HSE06 on r2SCAN geometries run on a-In–Ga–Zn–O with cation ratio In:Ga:Zn = 4:1:1, O atom (bonded to 2 In and 1 Ga; 2.60 Å from the defect) at an O vacancy holding two H (charge +2; as one H on metal and a hydroxyl; the missing O was bonded to 3 In and 1 Zn; nearest metals In at 2.1 Å, In at 2.3 Å, Zn at 2.3 Å, In at 2.6 Å and Ga at 3.3 Å) (remark: such values missed their lab check; a learned potential made the glass) finished: quadrupole coupling C_Q of ¹⁷O = 3.50 MHz
rev-vdW-DF2 run on Co(CH3N(CH2)CH2CH2N(CH3)CH3) adsorbed on Al/Co-terminated CoAl(110) precovered with 4.4 AlCl per nm², slab cell with a surface area of 0.91 nm² finished: shortest bond from adsorbate Co to surface Co = 2.39 Å, shortest bond from adsorbate Co to surface Al = 2.69 Å, Co-C bond length within the adsorbate = 1.93 Å, longest Co-N bond length within the adsorbate = 2.21 Å, longest C-N bond length within the adsorbate = 1.48 Å, C-C bond length within the adsorbate = 1.51 Å